| crystal | space group | case | method | remark | result |
|---|---|---|---|---|---|
| SiCl2OC(CH3)(CHC(CH3)(O)) on the Ni/Si termination of NiSi(111) | - | - | rev-vdW-DF2 | this method missed its lab check; the surface itself rearranges | E_form relative to CH4, H2O, SiH4, HCl and H2 gases 0.32 eV |
| elementary step Zn(C2H5)(hfac)* → hfac* + Zn(C2H5)* over Ir(111) | - | hfac: hexafluoroacetylacetonate | harmonic transition-state theory on RPBE//rev-vdW-DF2 | the reactant is unbound in this method, so this means little | lg(k_fwd/s⁻¹) at 200 °C 10.9; lg(k_fwd/s⁻¹) at 300 °C 11.3; lg(k_fwd/s⁻¹) at 400 °C 11.7 |
| amorphous HfO2 surface with an OH density of 6.7 nm⁻² | - | reaction Hacac → acac* + H* (by O-H scission; Hacac = acetylacetone (enol)), cell footprint 1.19 nm², gas pressure set to 10 Pa | transition-state theory on ωB97M-V//r2SCAN+rVV10 | r2SCAN+rVV10 missed its lab check on sticking probabilities; one patch of a glass that a learned potential made; with estimated vibrations | log k (base 10, k in s⁻¹) for the surface reaction from the adsorbed state at 250 °C 10.1 |
| amorphous SiO2 with 4.1 OH per nm² | - | etch step (*O)2SiF2 + H2O(g) + H2O(g) → (*O)SiF2(OH) + *OH + H2O(g) (H2O breaking the Si-O back bond, with a second H2O as the proton's relay; once the site has reacted with 1 HF), at the Si that starts bonded to F at 1.57, F at 1.58, O at 1.60 and O at 1.61 Å, whose 1.61 Å bond breaks, 1.45 nm² cell | HSE06-D3(BJ)//r2SCAN+rVV10 | not checked against measurements; one patch of a glass that a learned potential made; one site of one small amorphous model; the surface is metastable, as it has a lower form | ΔE_ads of the co-adsorbed reactant pair (negative if favorable) -1.39 eV; reaction energy ΔEr (free reactants → free products) -0.48 eV |
| TiN (100), bare | - | reaction BuSH → SBu* + H* (by S-H scission, on the surface's metal atoms; BuSH = butanethiol), lateral cell area: 1.16 nm² | RPBE//r2SCAN+rVV10 | r2SCAN+rVV10 missed its lab check on barriers; a structure isn't fully relaxed | activation barrier from the adsorbed state 0.84 eV; apparent barrier (transition state vs. separated reactants) 1.02 eV |
| monoclinic Al7BN8 | Cm, #8 | H substituting for N, ordered alloy, substitution at a 2a site surrounded by 1 boron and 3 aluminum atoms on average 1.83 Å away, grown to best favour this substitution, with hydrogen and nitrogen chemical potentials of -0.71 and -2.75 eV referenced to the pure elements | r2SCAN with HSE06 band edges | the host itself is unstable; the chemical potentials are unsure; not checked against measurements | formation energy at the VBM for charge state +2 -3.46 eV; formation energy at the VBM for charge state +1 0.00 eV; formation energy at the VBM for charge state 0 2.48 eV; formation energy at the VBM for charge state -1 7.12 eV; formation energy at the VBM for charge state -2 12.07 eV; midgap formation energy 1.62 eV |
| amorphous-phase InGaZnO4 | - | Zn atom (neighbours O at 1.92, 1.94, 2.02 and 2.03 Å; nearest metal Ga at 3.06 Å; 2.67 Å from the defect) at interstitial H (charge +1; as a hydroxyl; nearest metals Zn at 2.5 Å, Zn at 2.5 Å, In at 2.6 Å, Zn at 2.7 Å and Ga at 3.1 Å) | LAK on r2SCAN geometries | such values missed their lab check; a learned potential made the glass; includes a lasting rearrangement of the glass | electric quadrupole interaction constant C_Q(⁶⁷Zn) 23.7 MHz; electric field gradient asymmetry parameter 0.55 |
| sinoite (Si2ON2) | - | Pt at an interstitial site | r2SCAN with HSE06 band edges | a lower state may be missing; such peaks were too low in GaN | emission peak energy for radiative electron capture in charge state +1 2.56 eV |